Calculations on Ga4N3P (space group P3m1, no. 156) with r2SCAN (remark: without LO-TO splitting) yield a highest Γ-point phonon frequency of 668 cm^-1.
With PET-OMat-S (machine-learned potential), we obtain for ZrGe4SiN8 (space group R3m, no. 160) (remark: without LO-TO splitting) a highest Γ-point phonon frequency of 854 cm^-1.